Computed values

| compound | symmetry | system | theory | remark | result | observed |
|---|---|---|---|---|---|---|
| KLiNb$_2$O$_6$ | R3 | - | MACE-MPA-0+D3(BJ) (machine-learned potential) | without LO-TO splitting | highest-frequency Γ mode without LO–TO splitting 880 cm^-1 | - |
| CsInSe3 | P21/c | - | DFT-PBE | doubtful: it includes the strain energy of another functional's geometry | heat of formation -0.72 eV atom⁻¹ | - |
| MoRuGe$_2$ | P2$_1$ | - | DFT (LDA) | - | V/N 14.4 Å^3/atom | - |
| ordered Ge$_{0.5}$Sn$_{0.5}$Se$_2$ | - | atomically thin sheet | DFT-PBEsol | - | conduction band minimum below the vacuum level 5.52 eV | - |
| boron arsenide (BAs) | F$\bar{4}$3m | constrained to the BP lattice | TASK | - | calculated band gap 1.34 eV | unstrained BAs (F-43m): band gap 1.8 eV (approximate value) |
| ordered ZnS$_{0.5}$Se$_{0.5}$ | P3m1 | - | DFT (LDA) | - | calculated band gap 1.64 eV | - |
| Pb$_3$HfZr$_2$O$_9$ | Cmmm | - | DFT-PBEsol | - | heat of formation -2.51 eV atom⁻¹ | - |
| ordered Sb$_2$Se$_{0.5}$Te$_{2.5}$ | C2/m | uniaxial strain ε = -1% along [100] | DFT (LDA) | - | d$_{max}$ from Te to its first coordination shell 3.095 Å; avg. transverse strain ε$_T$ 0.282 % | - |